Calculated properties

Compound, Space group, System, Theory, Remark, CBM effective mass [m₀]
monoclinic V₂OH₂F₂, C2/c, shear strain of +3.6% between the [010] and [001] directions, r2SCAN+rVV10, doubtful, 4.58
3R-CuCNS, -, uniaxial strain ∥ [112̄0]: +1.6%, r2SCAN meta-GGA, doubtful, 1.67
MgGeO₃ ilmenite, -, -, DFT-LDA, -, 0.34
monoclinic MnCrF₅, C2/c, -, r2SCAN meta-GGA, doubtful, 1.91
monoclinic Al₂Ga₃N₃As₂, C2, -, r2SCAN meta-GGA, -, 0.15
cubic ordered Mg₀.₇₅Zn₀.₂₅S, P4̄3m, -, GGA-PBEsol, -, 0.23
rhombohedral In₂AlGaSe₆, R3m, uniaxial strain ∥ [112̄0]: +1.5%, r2SCAN+D4, -, 0.16
monoclinic Cd₄Te₂SSe, Cm, -, GGA-PBEsol, -, 0.06
orthorhombic Ti₃Pt₃GeSi₂, Imm2, -, r2SCAN meta-GGA, doubtful, 0.55
monoclinic MgPb₂I₆, C2/m, -, DFT-LDA, -, 0.43
monoclinic C₁₀H₂₂Cl₄Se₂Sn, C2/c, under 2 GPa, r2SCAN+rVV10, -, 3.24
monoclinic In₈Al₂P₈BiSb, Pm, -, r2SCAN meta-GGA, doubtful: the gap is so narrow that the bands may be inverted, 0.06
orthorhombic Cs₃VO₂S₂, Imm2, -, vdW-DF3-opt1, -, 1.65
monoclinic SrGe₃Te₄, Pm, -, GGA-PBEsol, -, 0.24
orthorhombic MgHgZnTe₃, Imm2, shear strain of +3.6% between the [010] and [001] directions, MS-B86bl, -, 0.08
chrysene (C₁₈H₁₂), -, under 0.5 GPa, HSE06+D3, -, 1.18